Calculated properties

the combined attack of HF and H3O⁺ in water that cleaves the Ge–N bond of the oxidized germanium nitride surface model Ge(OH)3-NH2 (associative route in 1 M pre-associated etchant with 3 extra explicit solvent waters) was studied in LC-ωPBE-D3(BJ)/SMD//B3LYP-D4 (remark: this method missed its lab check; in ωB97M-V/SMD it lies below a neighboring minimum, so is no barrier from that side), where its free energy of TS1 (Ge–F formation with H transfer) relative to the isolated reactants at 25 °C equals -11.5 kJ mol⁻¹.

Within HSE, O interstitial near the amorphous Al2O3/amorphous InGa3Zn2O8 interface (1.6 Å from interface 2 in a-InGa3Zn2O8, bonded to 1 O for q = +2 and to 2 Ga + 1 Zn for q = -2) (remark: one site in one model; includes a wider rearrangement of the stack; this method missed its lab check) is found to have an Et − Ev (0/-2), a-InGa3Zn2O8 of 1.78 eV, a conduction band minimum of amorphous InGa3Zn2O8 minus the (0/-2) charge transition level of 1.08 eV, an Et − Ev (0/-2), a-Al2O3 of 1.40 eV and a conduction band minimum of amorphous Al2O3 minus the (0/-2) charge transition level of 4.04 eV.

Within r²SCAN+rVV10, an adatom of Se on free-standing monolayer 2H-WSe2 is found to have a favoured charge state q for EF in the middle of the gap of 0.00 e.

The reaction Zr-O + H2O → Zr-OH + H-O of one molecule with one Zr-O bond in amorphous phase of ZrO2 (for one representative 2.05 Å Zr–O bond, attacked Zr coordinated by 6 O, leaving O by 3 Zr, at 99° and 125° to the breaking bond) was studied in PBE0-D3(BJ) on r²SCAN+rVV10 geometries (remark: barely checked against measurements; a learned potential made the glass; other bonds change too; probably about 0.2 eV too low, to judge by coupled cluster on molecules; the search is unsure in glasses with a metal; the attacked bond doesn't fully break), where its transition state energy ETS (referenced to the free gas and pristine glass) equals 1.85 eV.

single Sr atom on freestanding 1H-phase TaS2 monolayer with two S vacancies on opposite faces at nearest sites was studied in r²SCAN+rVV10 on rev-vdW-DF2 geometries (remark: not checked against measurements; noisy, as this method makes the sheet falsely magnetic), where its through-sheet diffusion barrier from where the atom lands equals 3.98 eV.

Within PBEsol ΔSCF on r²SCAN+rVV10 geometries, an N atom (in C9H24HfN3; bonded to 2 C and Hf; one of 3 alike) of the adsorbed product of the step Ge-H* + Hf(NEtMe)4 → Ge-Hf(NEtMe)3* + HNEtMe on Ge(100)-(2×1) with two H atoms per dimer, one at each end (coverage = 0.78/nm2) (remark: its lab check passed, but had no case like this; the product may have lower forms) is found to have a N 1s binding energy (referenced to the vacuum level of the adsorbate-free surface, calibrated to one measured line) of 402.77 eV.

Within GGA-PBEsol, Cu substituting for Al at the Σ3 (112)[1-10] symmetric tilt grain boundary in NiAl with the CsCl structure (1 solute atom per 0.80 nm²) (remark: not checked against measurements) is found to have a ΔE_seg for the lowest-energy segregation site, bulk NiAl substitutional reference (negative = attractive) of -0.33 eV.

the gas-phase dissociative electron attachment e⁻ + Me2CO → CH3CO⁻ + CH3 (parent molecule: acetone) was studied in PBE0-D3(BJ)//ωB97X-D3(BJ) (remark: not checked against measurements), where its reaction threshold energy from thermochemistry at 0 K equals 3.27 eV.

MoCl5 adsorbed on a full inhibitor layer of trimethoxy(phenyl)silane (bound by SiPh(OMe)3 → SiC9H13O3* + ½ H2; 1.3 per nm²) on bare W(110) slab (simulation cell cross-section 1.48 nm²) was studied in r²SCAN+rVV10, where its shortest distance from the molecule's Cl to the surface's W equals 2.53 Å, its precursor Mo height above the top non-hydrogen atom of the undisturbed layer equals -1.3 Å and its adsorbate net charge from Bader analysis equals -1.57 e.

Within PBEsol + Landauer transport, the asymmetric 41.0° grain boundary (1 -11 7)/(3 -3 1) (Σ57) in fluorite CoSi2 (remark: the same calculation in r2SCAN missed its lab check on pure metals' clean boundaries; a form of nearly equal energy has another resistance) is found to have an AR of 2.23 fΩ m², a ⟨R⟩ for electrons impinging from the (1 -11 7) grain of 64.1 %, a ⟨R⟩ for electrons impinging from the (3 -3 1) grain of 64.6 % and a Landauer conductance per unit cross-sectional area of 0.2885 ×10¹⁵ S/m².

A surface O atom (bonded to Si, and to Zr of the adsorbate; 0.6 Å below the adsorbate-free surface's top heavy atom) beside reacted Zr(NEtMe)4 (split into C9H24N3Zr (on O and Si) and C3H8N (on Si)) on dried amorphous SiO2 surface with strained, exposed Si and a free OH density of 1.4 nm⁻² (coverage = 0.69/nm2) was studied in r²SCAN ΔSCF on r²SCAN+rVV10 geometries (remark: its lab check passed, but had no case like this; one small patch, and a learned potential made the glass; the surface is metastable, as it has a lower form; other products may be lower), where its O 1s binding energy (referenced to the vacuum level of the adsorbate-free surface, calibrated to one measured line) equals 535.90 eV, its XPS chemical shift of O 1s from the substrate component equals -2.27 eV, its O 1s CLS in the initial-state approximation, relative to the substrate peak equals -1.35 eV and its final-state relaxation term in BE(O 1s) − BE(substrate O 1s) equals -0.92 eV.

a pair of neutral Rb and Nb atoms in vacuum (pair energy minus the sum of the isolated-atom energies, lowest state found) was studied in scalar-relativistic Hartree-Fock (remark: not checked against measurements), where its pair interaction energy at an interatomic distance of 1.3 Å equals 64.93 eV, its pair interaction energy at an interatomic distance of 1.4 Å equals 44.93 eV, its pair interaction energy at an interatomic distance of 1.5 Å equals 31.43 eV, its pair interaction energy at an interatomic distance of 1.6 Å equals 22.15 eV, its pair interaction energy at an interatomic distance of 1.8 Å equals 11.21 eV and its pair interaction energy at an interatomic distance of 2 Å equals 5.846 eV.

Within HSE06 on r²SCAN geometries, an extra Sn atom in fluorosilicate glass (SiOF) with 7% F (mean over cells' lowest sites) (remark: not checked against measurements; the glass is a bond-switching model) is found to have a double donor level (1+/2+) above Ev of 3.16 eV and a donor level (0/1+) above Ev of 4.75 eV.

the (110)-oriented θ-CuAl2 (Al-terminated)–F–θ-CuAl2 (Al2-terminated) sandwich with 8.2 interlayer atoms per nm² (stacking from bottom to top, close-packed rows parallel) was studied in LAK + Landauer transport (remark: the same calculation in r2SCAN missed its lab check on sharp joins of pure metals; an idealized interface), where its AR equals 1.29 fΩ m², its average electron reflection coefficient equals 53.3 % and its Landauer conductance per unit cross-sectional area equals 0.4114 ×10¹⁵ S/m².

Within HSE06 on r²SCAN geometries, a Zn atom (bonded to 4 O; 3.97 Å from the defect) at interstitial H (charge -1; as H on metal; nearest metals Zn at 1.7 Å, Zn at 1.7 Å, Zn at 2.9 Å, In at 2.9 Å and Zn at 3.1 Å) in amorphous In-Zn oxide (In:Zn = 1:3) (remark: such values missed their lab check; a learned potential made the glass; usually not the lowest form at this charge) is found to have a ⁶⁷Zn C_Q of 31.7 MHz.

Within ωB97X-D3(BJ), gaseous MoCpCl(CO)2⁺ (doublet, cation of: dicarbonylchloro(cyclopentadienyl)molybdenum) is found to have a ZPVE of 2.818 eV.

CH3O* on Mo(321) (cell cross-section 1.11 nm^2) was studied in optB88-vdW//rev-vdW-DF2 (remark: the surface itself rearranges; at best metastable in rev-vdW-DF2; a forced packing, past saturation), where its average formation energy per adsorbate at a coverage of 14.4 nm⁻², relative to gas-phase CH4, H2O and H2 equals 0.55 eV.

wurtzite AlN with 25% Sb on the cation sublattice (0 GPa, Al36Sb12N48 quasirandom supercell, single configuration) was studied in r²SCAN, where its c-axis longitudinal acoustic velocity with piezoelectric stiffening equals 8.14 km/s.

The reaction O-H* + Hf(NMe2)4 → O-Hf(NMe2)3* + HNMe2 (Hf(NMe2)4 = tetrakis(dimethylamido)hafnium) at a full inhibitor layer of acetic acid (bound by AcOH + OH* → C2H3O2* + H2O; 5.4 per nm²), less one molecule per cell, on a-Al2O3 (7.2 OH/nm²) (simulation cell cross-section 1.11 nm²) was studied in HSE06-D3(BJ)//r²SCAN+rVV10 (remark: not checked against measurements; one patch of a glass that a learned potential made; the reference layer relaxed to a lower form; the slab has a lower form), where its ΔE_rxn (separated reactants → separated products) equals 0.14 eV.

Within B3LYP-D4/C-PCM, the third transition state in the aqueous cleavage of the Ge-Si bond of Ge(SiH3)2(OH)-SiH3 (a cluster model of SiGe) by F⁻ (3 further explicit waters, etchant at 1 mol/L, associative path; at this point: H transfer) is found to have a d(Ge–Si) for the bond to the leaving group of 4.070 Å and an imaginary frequency magnitude of 1103 1/cm.

An O atom (bonded to 2 In and 2 Zn at 1.98 to 2.21 Å) (the lower in coupling of 2 such) in amorphous In-Ga-Zn oxide (In:Ga:Zn = 3:1:2) (defect-free, quenched sample 2) was studied in LAK on r²SCAN geometries (remark: such values missed their lab check; a learned potential made the glass), where its ¹⁷O quadrupole coupling constant (C_Q) equals -1.58 MHz.

F⁻ production by DEA to gas-phase GeF(OH) with Ge(OH) as the neutral fragment was studied in ωB97M-V//ωB97X-D3(BJ) (remark: not checked against measurements), where its reaction threshold energy from thermochemistry at 0 K equals 2.34 eV.

the aqueous conversion of [FeF4(H2O)2]⁻ (octahedral, sextet) to [FeF4(H2O)]⁻ (trigonal bipyramidal, sextet) (balanced with H2O(l)) was studied in LC-ωPBE-D3(BJ)/SMD//B3LYP-D4 with no outer waters (remark: not checked against measurements), where its change in standard Gibbs free energy at 25 °C equals -5.8 kJ mol⁻¹.

CaHgSn (space group P63mc) (r2SCAN-optimized geometry) was studied in r²SCAN, where its specific Sharvin conductance, (0001) plane equals 0.0510 ×10¹⁵ S/m², its specific Sharvin conductance, (10-10) plane equals 0.0843 ×10¹⁵ S/m², its specific Sharvin conductance, (11-20) plane equals 0.0851 ×10¹⁵ S/m² and its specific Sharvin conductance, (10-11) plane equals 0.0789 ×10¹⁵ S/m².

The reaction N-H* + HfI4 → N-HfI3* + HI at a full inhibitor layer of acetic acid (bound by AcOH + NH2* → C2H3O2* + NH3; 4.3 per nm²) on a-Si3N4 slab terminated by NH2 (4.3 nm⁻²) and NH (4.3 nm⁻²) (1.16 nm² periodic slab, gas held at 10 Pa) was studied in transition-state theory on optB88-vdW//r²SCAN+rVV10 (remark: not checked against measurements; its edge-sharing tetrahedra may be unusually reactive; one patch of a glass that a learned potential made; the slab has a lower form; with estimated vibrations), where its Arrhenius activation energy of the surface reaction starting from the adsorbed state at 250 °C equals 1.70 eV, its log10[k(250 °C)/s⁻¹] for the adsorbed precursor state reacting equals -3.2, its log10 of the rate constant of the reverse reaction in s⁻¹ at 250 °C equals 8.5 and its log10 of the reaction probability at 250 °C equals -9.4.

Within HSE06 on r²SCAN geometries, a Zn atom (bonded to 4 O; 2.55 Å from the defect) at interstitial H (charge +1; as a hydroxyl; nearest metals Zn at 2.6 Å, Ga at 2.7 Å, In at 2.7 Å, Zn at 2.7 Å and Zn at 2.8 Å) in non-crystalline InGaZnO4 formed by cooling at 270 kelvin per picosecond (remark: such values missed their lab check; a learned potential made the glass) is found to have a ⁶⁷Zn C_Q of -37.1 MHz.

the reaction Pt(MeCp)* + H* → Pt* + MeCpH* on Pt(111) (MeCpH: 1-methylcyclopentadiene) was studied in optB88-vdW//rev-vdW-DF2 (remark: the same calculation in rev-vdW-DF2 missed its lab check), where its Ea relative to separately adsorbed reactants equals 1.24 eV.

Within r²SCAN ΔSCF, the complex formed by an oxygen monovacancy and the hydrogen interstitial (V_{O}–H_{i}) in cuprite Cu2O (charge -1, atom: O with 4 Cu at 1.82 to 1.89 Å, 2.5 Å from the defect) (remark: such values missed their lab check; less sure, as charge may have moved towards the hole) is found to have an O 1s core-level shift relative to the perfect crystal of -0.92 eV and a final-state contribution to the O 1s core-level shift relative to the perfect crystal of -0.13 eV.

Al(NMe2)3 adsorbed on Si(100)-(2×1), with one OH and one H on each dimer, and every OH on the same side of the row (coverage 0.85 per nm², intact) was studied in ωB97M-V//r²SCAN+rVV10 (remark: not checked against measurements; counts from the monomer, though the vapour can be largely dimers; at best metastable, as a reacted form is lower in r2SCAN+rVV10), where its adsorption energy (negative if bound) equals -1.52 eV.

Within transition-state theory on optB88-vdW//r²SCAN+rVV10 (no better than guessing on published processes), the initial uptake of bis(ethylcyclopentadienyl)ruthenium after the inhibitor butyltrihydroxysilane (100 Pa; a layer with a one-molecule gap in each cell wherever it stays) on bare TiN(100) versus amorphous Si3N4 with 4.3 NH2 and 4.3 NH per nm² (precursor at 10 Pa) (remark: r2SCAN+rVV10 missed its lab check on sticking probabilities; first steps on ideal surfaces, not a film's selectivity; one patch of a glass that a learned potential made; the limits are for a further step that takes 1 s or no time; the slab has a lower form; this approach missed its lab check on selectivity; uptake on Si3N4 may be too high; uptake on TiN(100) may be too low) is found to have a lower-bound estimate of the decadic logarithm of the uptake-rate ratio of TiN(100) to Si3N4 at 150 °C of -66.5, a lower-bound estimate of the decadic logarithm of the uptake-rate ratio of TiN(100) to Si3N4 at 250 °C of -54.7, an upper limit of the common logarithm of the ratio of the uptake rate on the (100) surface of TiN to that on Si3N4 at 150 °C of -52.0 and an upper limit of the common logarithm of the ratio of the uptake rate on the (100) surface of TiN to that on Si3N4 at 250 °C of -40.1.

the N_O defect in a-In-Ga-O (In/Ga = 1/1) (3-fold O site, pre-defect distances 1.90/1.92 Å to Ga and 2.24 Å to In) was studied in r²SCAN (remark: a learned potential made the glass; not checked against measurements, and a related check on crystals missed; a single hole may be bound too weakly; one site in one model; may include the glass's own relaxation), where its acceptor level (1−/0) below Ec equals 0.64 eV and its acceptor level (1−/0) above Ev equals 0.96 eV.

Within scalar-relativistic CCSD(T), a pair of neutral Ar and Se atoms in vacuum (pair energy minus the sum of the isolated-atom energies, lowest state found) (remark: not checked against measurements) is found to have a pair interaction energy at an interatomic distance of 2.6 Å of 0.582 eV, a pair interaction energy at an interatomic distance of 2.8 Å of 0.279 eV, a pair interaction energy at an interatomic distance of 3 Å of 0.121 eV and a pair interaction energy at an interatomic distance of 3.25 Å of 0.031 eV.